First-principles data

amorphous InGaZnO4 of low density (5.53 g/cm³), Zn atom (neighbours O at 1.93, 2.02 and 2.06 Å; H at 1.82 Å; nearest metal Ga at 3.10 Å; 1.82 Å from the defect) at an O vacancy holding one H (charge +1; as H on metal; the missing O was bonded to 1 In, 1 Ga and 1 Zn; nearest metals Zn at 1.9 Å, In at 2.1 Å, Ga at 2.7 Å, Zn at 3.4 Å and Zn at 3.4 Å)
functional: r²SCAN
remark: not checked against measurements; a learned potential made the glass; includes a lasting rearrangement of the glass; without the cell's charged background, about 0.2 eV higher per unit of positive charge; with the core hole its sign may differ
initial-state Zn 1s binding-energy shift (relative to its element's mean in the defect-free film): 1.03 eV
initial-state Zn 1s binding-energy shift (relative to the same atom without the defect): 0.75 eV